{"compound": "bare Rh(111)", "system": "Hf atom (bonded to 3 N, H and C, and to 3 Rh of the surface) of intact adsorbed HfCp(NMe2)3, coverage 1.01 per nm²", "method": "r2SCAN+rVV10", "remark": "partly dissociated, with a bond stretched by over 18%", "height above the adsorbate-free surface's top heavy atom [Å]": 2.4}
{"compound": "wurtzite gallium(III) nitride", "system": "defect pair of hydrogen at an interstitial site and a lithium atom occupying a gallium lattice site, in its lowest form at each charge", "method": "r2SCAN", "remark": "not checked against measurements", "lowest principal value of the elastic dipole (positive if it expands the crystal) (charge -1, Fermi level at the valence band top) [eV]": 3.4, "middle principal value of the elastic dipole (positive if it expands the crystal) (charge -1, Fermi level at the valence band top) [eV]": 3.4, "highest principal value of the elastic dipole (positive if it expands the crystal) (charge -1, Fermi level at the valence band top) [eV]": 6.4}
{"compound": "indium zinc oxide (amorphous, 1 In per 1 Zn)", "system": "In atom (bonded to 5 O; 2.66 Å from the defect) at an O vacancy (charge +2; the missing O was bonded to 4 In; nearest metals In at 1.7 Å, In at 2.5 Å, In at 2.7 Å, In at 2.7 Å and Zn at 3.5 Å)", "method": "r2SCAN", "remark": "not checked against measurements; a learned potential made the glass; the structure isn't a minimum in HSE06; without the cell's charged background, about 0.2 eV higher per unit of positive charge; with the core hole its sign may differ", "initial-state In 1s binding-energy shift (relative to its element's mean in the defect-free film) [eV]": 0.46, "initial-state In 1s binding-energy shift (relative to the same atom without the defect) [eV]": 0.02}
{"compound": "gadolinium-doped HfO₂ in the polar Pca2_1 phase, Gd on 6.25% of cation sites with compensating V_O on 1.56% of O sites", "system": "(001) film at -2% biaxial strain, one quasi-random Hf30Gd2O63 cell, uniform polarization reversal through the tetragonal structure", "method": "LDA", "remark": "not checked against measurements", "switching barrier [meV per formula unit]": 53.9, "energy of the reversed state relative to the start, with the dopants left in place [meV per formula unit]": 24.7, "spontaneous polarization (half the charge switched along c) [μC/cm²]": 56.0}